First-principles data

wurtzite AlN (P63mc), Sc on Al's site next to interstitial H, charge +1, Cs symmetry, local vibrational mode: the highest of 3, mainly a stretch of N-H
functional: PBEsol at r2SCAN's lattice
harmonic frequency: 3074 cm-1

H-covered Si(001)-2×1, band of the Si-H stretch of SiH bonded to three Si (2 modes per cell) at the reacting site after the step H* + H* → H2(g) (with one atom from each of two neighbouring top atoms that aren't dimerised (SiH-H and SiH-H); each site atom also has an outer H), 2.4 nm² cell
functional: r2SCAN+rVV10
remark: the product may have lower forms
mean harmonic wavenumber weighted by IR intensity: 2153 cm-1
Morse-corrected vibrational frequency: 2073 cm-1
harmonic vibrational frequency upon H-to-D isotopic substitution: 1549 cm-1

beta-Si3N4 (P63/m), C on N's site next to C on Si's site, charge -1, Cs symmetry, local vibrational mode: the only one found about its light atoms, shared by the defect's C and C
functional: PBEsol at r2SCAN's lattice
remark: further local modes may be missing
harmonic frequency: 1466 cm-1

H-capped (001) face of germanium with 2×1 periodicity, band of the symmetric Ge-H stretch of GeH2 bonded to two Ge (2 modes per cell) at the reacting site before the step H* + H* → H2(g) (with both atoms from the first of two neighbouring top atoms that aren't dimerised (GeH-H and GeH-H); each site atom also has an outer H), supercell cross-section 2.6 nm²
functional: rev-vdW-DF2
mean harmonic wavenumber weighted by IR intensity: 1982 cm-1

low quartz (O2Si), C_Si-V_Si pair, charge 0, C1 symmetry, local vibrational mode: the 4th highest of 5, in a phonon gap
functional: r²SCAN
remark: its lab check passed, but had no case like this; may depend on the cell's size and k-points; may lie within the host's longitudinal optical band
harmonic frequency: 909 cm-1
harmonic wavenumber ν̃ with the defect's carbon-12 atom replaced by carbon-13: 905 cm-1
harmonic frequency ω with the defect oxygen atom labeled as ¹⁸O instead of ¹⁶O: 900 cm-1

α-Al2O3 (R-3c), N on O's site next to interstitial H, charge 0, C1 symmetry, local vibrational mode: the 2nd highest of 3, a bend or wag of H across its bond to N
functional: RPBE at r2SCAN's lattice
harmonic frequency: 1243 cm-1

hydroxylated monoclinic HfO2(-111) with terminal and bridging OH densities of 2.3 and 2.3 nm⁻² respectively, band of the antisymmetric N-C stretch of CH3 bonded to N (mixed with the rock of CH3 bonded to N; skeletal bend at Si bonded to two C, N and O; one mode per cell) at the reacting site after the step O-H* + SiMe2(NMe2)2 → O-SiMe2(NMe2)* + HNMe2, supercell cross-section 1.3 nm²
functional: GGA-PBEsol
remark: such values missed their lab check in r2SCAN+rVV10; the product may have lower forms
harmonic vibrational frequency: 1018 cm-1

4H-CSi (P63mc), B_Si-C_i pair, 4H polytype, charge 0, Cs symmetry, local vibrational mode: the highest of 5, shared by the defect's B and C
functional: HSE06 at r2SCAN's lattice
harmonic frequency: 1402 cm-1